Simulation summary

Within HSE12s, SiSe2 [Ibam] (on the lattice of SiS2) is found to have a calculated smallest direct gap of 2.633 eV.